Simulation summary

As3 Sb1 Se6 in P21/m, As vacancy defect, site 2e at 0.59 0.25 0.63, in the growth that favours it most by r2SCAN+rVV10 with HSE06 band edges => formation energy (EF = Eg/2) 0.17 eV
smithsonite (ZnCO3) in R-3c, (10-14) surface, ending in O over ZnCO by r2SCAN => energy of occupied surface states above the valence band maximum 0.35 eV, directionally averaged tensile surface stress 1.9 N/m
BiMnGeO5 in C2/c, (110) surface, ending in O over GeO, from the bulk band edges by r2SCAN+U => electron affinity (EA) 4.98 eV
GeSi7O16 in P3121 by r2SCAN => cell volume per atom 12.7 Å^3/atom
ordered Mg0.125Zn0.875Se in F-43m, H interstitial by r2SCAN with HSE06 band edges => (1+/1-) charge transition level above the VBM 1.61 eV, (1+/1-) charge transition level below the CBM 0.88 eV
As2 Mg2 Sr1 in P-3m1, substitutional Mn impurity at the Mg site by r2SCAN+rVV10 with HSE06 band edges (remark: further charges may be stable) => number of unpaired electrons in the 0 charge state 5
double perovskite Ca2NiWO6, (001) facet, outermost layer Ca2O2, subsurface 2 O, from the bulk band edges by HSE06 => VBM depth below vacuum 5.42 eV
C18 La11 Mn3 in R-3, (11-20) facet, outermost layer a half layer of La, subsurface 3 C, from the bulk band edges by r2SCAN => electron affinity (EA) 1.92 eV
F4 Zr1 in P21/c, native F interstitial by r2SCAN with HSE06 band edges => zero-phonon line (ZPL) for electron capture at q = 0 5.42 eV, relaxation energy E_rel (electron capture, initial charge 0) 2.61 eV, photoluminescence peak energy for radiative recombination of a conduction-band electron with the defect in charge state 0 2.81 eV, FWHM at room temperature of the luminescence from electron capture by a centre of charge 0 1.01 eV
CaZr(SO4)3 in R3c, La on Ca's site by r2SCAN with HSE06 band edges (remark: further charges may be stable) => number of unpaired electrons in the +1 charge state 0.00, number of unpaired electrons in the 0 charge state 1
In1 Sb1, substitutional Mg impurity at the In site by HSE06 => acceptor ionization energy (0/1-) 0.02 eV, (0/1-) charge transition level below the CBM 0.35 eV; vs measured: In1 Sb1 (F-43m): defect level above the valence band 0.0099 eV (for Mg, acceptor)
Pd3 Te4 in C2/m, (001) facet, outermost layer a half layer of Pd, subsurface Te by r2SCAN => surface energy γ̄ (mean of top and bottom surfaces) 0.52 J m-2, isotropic part of the mean tensile surface stress 1.1 N/m